Computed values

[r²SCAN] Ba2SrCaTi4O12 (I4mm) (remark: doubtful: the cell and its end members may not have kept one structure): mixing enthalpy with respect to P4mm BaSrTi2O6 and P4mm BaCaTi2O6 = 0.888 meV/atom